Calculated properties

Calculations on thermal ALD of Pt on Pt(111) from PtF6, then HI, then H2 (doses: 10 Pa for 2 s then 100 Pa for 10 s then 100 Pa for 10 s, with 5 s purges) with a mean-field microkinetic model on rev-vdW-DF2 (worse than guessing on published processes) (remark: this model missed its lab check; no growth of Pt; that may be false, as this functional puts deposition too far uphill) yield a net GPC (Pt, 200 °C) of 0.00 atoms/nm² and a net GPC (Pt, 300 °C) of 0.00 atoms/nm².